Calculated properties

compound; symmetry; system; functional; remark; formation enthalpy [eV]
Ga8P3As3Sb2; Amm2; neutral Ga vacancy (next to 4 As), 32-atom cell, from the pure elements; HSE06; doubtful: it includes the strain energy of another functional's geometry; 3.99
Sb2 Sc2 Y1 Zr1; No. 107; neutral vacant antimony site (next to 4 Sc, 4 Y and 1 Zr), 30-atom simulation cell, with respect to the elemental phases; TM; doubtful: it includes the strain energy of another functional's geometry; 4.41
C1 Mo1 N1 Ti1; No. 164; neutral titanium on the molybdenum site, 32-atom simulation cell, with respect to the elemental phases; PBEsol; -; -0.86
Ti3Pt3GeSi2; Imm2; neutral Ge vacancy, 36-atom cell, from the pure elements; SevenNet-l3i5 (machine-learned potential); -; 2.05
Ag1 Au2 Pd9; No. 123; neutral vacant gold site, 24-atom simulation cell, with respect to the elemental phases; PBEsol; -; 1.74
UMnO4; Imma; neutral Mn-on-U antisite, 24-atom cell, from the pure elements; r²SCAN; -; 7.04
Ti6PdAu; Pm-3; neutral Pd vacancy, 32-atom cell, from the pure elements; PBEsol; -; 4.24
Mo1 S2 Ta1 Te2; No. 6; neutral molybdenum self-interstitial, 24-atom simulation cell, with respect to the elemental phases; r²SCAN; doubtful: it includes the strain energy of another functional's geometry; 1.42
Cu3 Ir1 Mg4; No. 123; neutral copper on the iridium site, 32-atom simulation cell, with respect to the elemental phases; r2SCAN-L; doubtful: it includes the strain energy of another functional's geometry; 0.75
NbRhCo2; P4/mmm; neutral Rh vacancy, 32-atom cell, from the pure elements; r2SCAN+SOC; -; 2.86
Sn3GeSi; Cm; neutral Ge-on-Sn antisite (site 5 of 6), 30-atom cell, from the pure elements; PET-OMAD-S (machine-learned potential); -; 0.06
Co2 Hf3 Si4; No. 12; neutral cobalt on the silicon site (3-fold site), 27-atom simulation cell, with respect to the elemental phases; PBEsol; -; 0.43
Mn1 Na2 Se4 Zr1; No. 10; neutral vacant sodium site (site 1 of 2), 32-atom simulation cell, with respect to the elemental phases; PBEsol; not the ground state; 1.61
Pd3 Rh1; No. 221; neutral palladium on the rhodium site, 32-atom supercell, Pd-rich conditions; r2SCAN+SOC; -; -0.02
ordered Sn0.25Ge0.625Si0.125; No. 8; neutral silicon on the tin site (next to 1 Ge, 2 Si and 1 Sn), 32-atom simulation cell, with respect to the elemental phases; PBEsol; doubtful: it relaxed to a cell whose proportions differ from the given one's by over 8%; -0.11
MgTiPd; P4/nmm; neutral Pd-on-Ti antisite, 54-atom cell, from the pure elements; r2SCAN+rVV10; doubtful; 0.55